DFT results

| compound | symmetry | theory | calculated least direct gap [eV] |
|---|---|---|---|
| LaSeS | C2/m | HSE06 hybrid DFT | 2.43 |